We ran PBEsol (partly with r2SCAN force constants) + T-matrix and Boltzmann transport on Pd on Zn's site in wurtzite ZnO (P63mc) (charge +1, 3 unpaired electrons, no free-carrier scattering, averaged over directions) (remark: the same calculation in r2SCAN missed its lab check on dopants that give free carriers; the defect's scattering is probably a little low; leaves out scattering by the defect's spin or reorientation) and found that its defect concentration for a 10% reduction in lattice thermal conductivity at 300 K is 1.2e+19 cm^-3 and its defect concentration for a 50% reduction in lattice thermal conductivity at 300 K is 2.6e+20 cm^-3. When C on O's site in alpha-Ga2O3 (R-3c) (charge -1, 1 unpaired electron, no free-carrier scattering, averaged over directions) is calculated with PBEsol (partly with r2SCAN force constants) + T-matrix and Boltzmann transport (remark: the same calculation in r2SCAN missed its lab check on dopants that give free carriers; the defect's scattering is probably a little low; leaves out scattering by the defect's spin or reorientation; the change in the bonds probably reaches beyond the atoms calculated), the defect concentration for a 10% reduction in lattice thermal conductivity at 300 K is 2e+20 cm^-3.